Simulation summary

According to r2SCAN+D3(BJ)-ATM, a (110) slab of HfN<sub>4</sub>NbZr<sub>2</sub> (space group P4/mmm, No. 123) (6.7 Å film) has a γ<sub>surf</sub> of 1.81 J m⁻². According to r2SCAN+D3(BJ), a (100) slab of As<sub>5</sub>Ga<sub>2</sub>In<sub>3</sub> (space group C2, No. 5) (18.7 Å film) has a γ<sub>surf</sub> of 1.14 J m⁻². According to r2SCAN+SOC, AgAuCu<sub>4</sub>Sn<sub>2</sub> (space group Amm2, No. 38) has a mean density of states in a window of roughly ±0.4 eV centred on E<sub>F</sub> of 0.256 states/eV per atom. According to DFT-r2SCAN, a (11-20) slab of As<sub>2</sub>Li<sub>4</sub>Sr (space group R-3m, No. 166) (10.9 Å film) has a calculated bandgap energy of 1.39 eV. At the DFT-PBEsol level, Co<sub>2</sub>Gd<sub>2</sub>Pb<sub>5</sub>Si (space group Amm2, No. 38) shows a Poisson's ratio (Voigt–Reuss–Hill average) of 0.388, a polycrystalline P-wave velocity of 2.996 km s⁻¹, a v<sub>t</sub> (polycrystal) of 1.284 km s⁻¹ and an elastic Debye temperature θ<sub>D</sub> of 151.3 K. At the SG4 level, Cs<sub>3</sub>Na<sub>5</sub>Te<sub>8</sub> (space group Cm, No. 8) (remark: doubtful: the cells may differ in a second way, such as a distortion that only some of them made, so their differences needn't come from the stated change) shows a V/N of 37.2 Å^3/atom. According to DFT-HSE06, Zn substituting for Mo (site 1 of 2) in MoN (space group P63/mmc) (25% Zn) has a mean density of states in a window of roughly ±0.4 eV centred on E<sub>F</sub> of 0.200 states/eV per atom. At the DFT-PBEsol level, MoNTi (space group P4/nmm, No. 129) shows a mean density of states in a window of roughly ±0.4 eV centred on E<sub>F</sub> of 0.572 states/eV per atom. At the DFT-r2SCAN level, Sn incorporated on the As sublattice (site 2 of 2) in As<sub>4</sub>GeS<sub>3</sub>Y<sub>8</sub> (space group R-3m, No. 166) (1 in 8) shows a substitutional energy of 2.58 eV. At the DFT-r2SCAN level, Nb substituting for W in Ca2FeWO6 (space group R3) (1 in 4) shows a mean density of states in a window of roughly ±0.4 eV centred on E<sub>F</sub> of 0.147 states/eV per atom, a spin polarisation near the Fermi level of -99.91 %, a net magnetic moment of the simulation cell (spin only) of 17 Bohr magnetons and a largest local spin magnetic moment μ<sub>spin</sub> of 3.775 Bohr magnetons. At the DFT-HSE06 level, Ag<sub>3</sub>K<sub>3</sub>Sb<sub>2</sub> (space group R-3m, No. 166) shows a calculated largest gap near E<sub>F</sub> of 1.795 eV and a calculated energy of the lowest unoccupied state relative to the highest occupied state of 1.795 eV. According to PBEsol+D3(BJ), the (100) surface of Sr5Se4Te (space group I4/m) (19.9 Å film) has an electron affinity χ of 2.02 eV. At the DFT-HSE06 level, Ag<sub>2</sub>Al<sub>3</sub>AuLa<sub>12</sub>Zn<sub>6</sub> (space group C2/m, No. 12) shows a mean density of states in a window of roughly ±0.4 eV centred on E<sub>F</sub> of 0.735 states/eV per atom. According to DFT-PBEsol, Bi incorporated on the Ta sublattice in Ca<sub>2</sub>O<sub>7</sub>Ta<sub>2</sub> (space group Fd-3m, No. 227) (1 in 8) has a substitutional energy of 7.61 eV. According to DFT-HSE06, a (001) slab of GeMgSr (space group Pnma, No. 62) (16.9 Å film) has a ⟨d<sub>NN</sub>⟩ of 2.902 angstrom, a z<sub>max</sub> − z<sub>min</sub> of the slab's atomic positions of 16.18 angstrom and a shortest interatomic distance of 2.684 angstrom. According to DFT-PBEsol, Pb substituting for Ga in Ga2Se2Te (space group I41md) (1 in 12) has a substitutional energy of 1.35 eV. According to LAK, HfN<sub>2</sub>Ti (space group P6<sub>3</sub>/mmc, No. 194) has a mean density of states in a window of roughly ±0.4 eV centred on E<sub>F</sub> of 0.100 states/eV per atom. According to DFT-HSE06, Cu<sub>2</sub>Se<sub>4</sub>SiZn (space group P1, No. 1) has a calculated bandgap energy of 1.46 eV. Experiment gives Cu2Se4SiZn (wurtz-stannite, Pmn21) a band gap of 2.15 eV (indirect, E perpendicular to c, extrapolated to 0 K). According to DFT-PBEsol, a (10-10) slab of AlO<sub>3</sub>Si (space group P-31m, No. 162) (4.1 Å film) has an electron affinity χ of 2.70 eV. According to MACE-MPA-0 (machine-learned potential), the neutral Cu vacancy (site 1 of 2) in Cu<sub>3</sub>Pt<sub>2</sub> (space group C2/m, No. 12) (30-atom cell, Pt-rich) has a formation enthalpy of 1.08 eV. At the DFT-HSE06 level, a (100) slab of Ge<sub>2</sub>InPd<sub>7</sub> (space group I4/mmm, No. 139) (6.0 Å film) shows a work function φ of 4.76 eV. At the EV93 level, Ag<sub>3</sub>Al<sub>2</sub>B<sub>2</sub>NaS<sub>8</sub> (space group C2, No. 5) shows a calculated bandgap energy of 2.77 eV. According to vdW-DF3-opt2, a (110) slab of AuPt<sub>5</sub>V<sub>4</sub> (space group P4/mmm, No. 123) (7.6 Å film) has a mean density of states in a window of roughly ±0.2 eV centred on E<sub>F</sub> of 1.253 states/eV per atom. At the DFT-PBEsol level, a (111) slab of L12 Pd<sub>3</sub>V (11.1 Å film) shows a mean density of states in a window of roughly ±0.2 eV centred on E<sub>F</sub> of 1.070 states/eV per atom, a spin polarisation near the Fermi level of 64.28 % and a largest local spin magnetic moment μ<sub>spin</sub> of 1.567 Bohr magnetons. According to SevenNet-0 (machine-learned potential), F<sub>8</sub>Mg<sub>2</sub>NiZn (space group P-1, No. 2) has a V/N of 11.6 Å^3/atom. At the rSCAN level, Hf substituting for Zr in ZrTiVN3 (space group P3m1) (1 in 4) (remark: doubtful: it includes the strain energy of another functional's geometry) shows a substitutional energy of -0.23 eV. At the PET-MAD-S 1.6 (machine-learned potential) level, Sn incorporated on the Ti sublattice in NTi<sub>3</sub> (space group R-3c, No. 167) (1 in 24) shows a substitutional energy of 1.59 eV. According to HSE12, a thin film exposing the (001) face of BiBrMnSe<sub>2</sub> (about 13 Å thick, with In for the outermost Bi) has a calculated bandgap energy of 0.00 eV. At the HISS level, a (110) slab of Ga<sub>2</sub>O<sub>7</sub>Si<sub>2</sub> (space group C2/m, No. 12) (14.5 Å film) shows a calculated lowest direct bandgap of 6.294 eV. According to r2SCAN+D3(BJ), the (110) surface of Al2SiSe (space group I-42d) (6.0 Å film) has a work function φ of 5.08 eV. According to AM05, Mo incorporated on the Ni sublattice in trirutile-type NiO<sub>6</sub>Ta<sub>2</sub> (1 in 4) has a calculated energy of the lowest unoccupied state relative to the highest occupied state of 0.000 eV. At the DFT-PBEsol level, BaGeSn<sub>2</sub> (space group I-42m, No. 121) shows an incompressibility of 42 GPa.